DFT results

formula & functional & ΔE$_{v}$ (Al$_{2}$O$_{3}$ relative to NiCl$_{2}$) [eV] & ΔE$_{c}$ (Al$_{2}$O$_{3}$ relative to NiCl$_{2}$) [eV] \\
\hline
R$\bar{3}$c Al$_{2}$O$_{3}$(0001) grown on R$\bar{3}$m NiCl$_{2}$(0001) & r2SCAN+rVV10 with HSE06 band edges & 1.86 & 5.82 \\